First-principles data

crystal  symmetry  case  functional  remark  result
sapphire (Al2O3)  -  substitutional Mn impurity at the Al site (Mn(Al)), q = -1, S = 5/2, approximately C3 symmetry  DD-PBE0 on HSE06 geometries  -  net spin magnetization summed over all Al sites 0.01 electrons; net spin magnetization summed over all Mn sites 4.60 electrons; net spin magnetization summed over all O sites 0.39 electrons
orthorhombic Al3Ni  Pnma  vacancies created by randomly removing Al atoms, concentration 8% on the aluminum sublattice, 6.2 per 100 sites overall, frozen ions, orientationally averaged  r2SCAN + Kubo-Greenwood on PBEsol geometries  the lattice partly rebuilt itself on relaxing; a cell changed shape, which a film might not allow; not fully relaxed  ρ0 42.3 μΩ cm; ratio of residual resistivity ρ0 to defect content 6.8 μΩ cm per % of sites
amorphous InGaZnO4 (cooled at 3 K/ps)  -  O atom (bonded to 1 Ga and 3 Zn; 2.54 Å from the defect) at an O vacancy holding one H (charge +1; as H on metal; the missing O was bonded to 2 In and 2 Zn; nearest metals Zn at 1.9 Å, In at 2.0 Å, Zn at 2.3 Å, In at 2.4 Å and Ga at 3.4 Å)  LAK on r2SCAN geometries  such values missed their lab check; a learned potential made the glass  NQCC C_Q for ¹⁷O -2.84 MHz
gas-phase conversion of SiF(NH2)3 to Si(NH2)4 via protonolysis by NH3 with release of HF  -  -  r2SCAN-D4//ωB97X-D3(BJ)  the same calculation in ωB97M-V missed its lab check on activation energies; the saddle lies below the separated products; part of the path wasn't followed, so the barrier may be higher  ΔH‡ (298 K, singlet path, vs. separated reactants) 86.0 kJ/mol
amorphous Ga2O3  -  O atom (bonded to 3 Ga; 3.68 Å from the defect) at interstitial H (charge -1; as a hydroxyl; nearest metals Ga at 2.5 Å, Ga at 2.6 Å, Ga at 2.9 Å, Ga at 3.2 Å and Ga at 3.2 Å)  HSE06 on r2SCAN geometries  such values missed their lab check; a learned potential made the glass; it may ionize in a larger cell; metals trap two of the electrons  NQCC C_Q for ¹⁷O 6.51 MHz
O vacancy near the nitrided SiO2/4H-SiC interface (polar faces)  -  5.6 Å into the amorphous SiO2 from interface 1, the Si face, (0001), of 4H-SiC against nitrided SiO2, total charge 0, reaction: Si-Si + HF → Si-F + H-Si  r2SCAN+rVV10  one path at one site in one model; may include a change elsewhere in the stack; not checked against measurements  EIS relative to neutral site + HF(g) -0.54 eV; final-state energy, EFS, with the bare neutral site and HF in the gas phase as the energy zero -3.17 eV
InSb (F-43m) with Hg on 3.12% of the In sites (4.5×10²⁰ cm⁻³)  -  periodic array of neutral dopants, at the undoped r2SCAN+rVV10 lattice  r2SCAN  not checked against measurements  average linear lattice strain if the cell were allowed to relax -0.054 %; linear lattice strain per unit dopant concentration -1.19 Å³; computed band gap change due to dopant-induced lattice strain alone 0.010 eV
8-formula-unit BaZrO3 perovskite supercell with 1 Y substituted for Zr and 1 F for O  -  lowest-energy config. found, stress = 0, SG Cm  r2SCAN+rVV10  not checked against measurements  avg. bond distance for Ba 2.939 Å; minimum first-shell bond length R_min of Ba 2.711 Å; ECoN(Ba) 11.1; largest deviation of Ba from its ideal lattice site 0.09 Å; avg. bond distance for Zr 2.102 Å; minimum first-shell bond length R_min of Zr 1.951 Å
pristine RuO2(110)  -  ordered monolayer of the phosphonic acid C12H27O3P (R-PO(OH)2 → RPO3H* + H*, R = dodecyl, H* on a surface anion)  r2SCAN+rVV10 on rev-vdW-DF2 geometries  this kind of calculation missed its lab check; r2SCAN+rVV10's magnetism here may be an artefact; at one density or more, not every molecule is bonded to the surface; at one density or more, protons moved, so the layer isn't quite the equation's product; at one density or more, without spin, though the layer may be magnetic; at one density or more, a proton has passed between the heads, so the equation gives their average form  surface coverage that minimizes the energy per molecule (out of 2.55, 3.4 and 5.1) 2.55 molecules/nm²
Ga-Zn-O in the amorphous phase (Ga:Zn at. ratio 2:1)  -  O atom (bonded to 2 Ga and 1 Zn; 3.27 Å from the defect) at interstitial H (charge -1; as H on metal; nearest metals Zn at 1.6 Å, Zn at 1.7 Å, Zn at 2.8 Å, Ga at 3.0 Å and Zn at 3.1 Å)  LAK on r2SCAN geometries  such values missed their lab check; a learned potential made the glass; usually not the lowest form at this charge  NQCC C_Q for ¹⁷O 4.71 MHz
fluorinated w-ZnO(10-10), 11.9 F nm⁻²  -  surface Zn atom (bonded to 2 O and F, and to F of the adsorbate; 2.7 Å below the adsorbate-free surface's top heavy atom) beside reacted WF6 (split into F5W (on O and Zn) and F (on Zn)), areal coverage of 0.75 per square nanometer  r2SCAN+rVV10  the surface is metastable, as it has a lower form; other products may be lower  shortest Zn-O bond distance 1.91 Å; distance from Zn to its farthest bonded O neighbor 1.94 Å; interatomic distance between bonded Zn and F atoms 1.95 Å; distance from surface Zn to the bonded F atom of the adsorbate 1.97 Å
Pca2₁ ZrO2 with Ba on 3.12% and W on 3.12% of the cation sites  -  zero external stress, single Zr30BaWO64 SQS cell, concerted ferroelectric switching via tetragonal geometry  r2SCAN  not checked against measurements  switching barrier Eb 25.7 meV per formula unit; energy difference between the reversed and initial states at fixed dopant positions -11.3 meV per formula unit; spontaneous polarization Ps (half the switched charge along c) 47.1 μC/cm²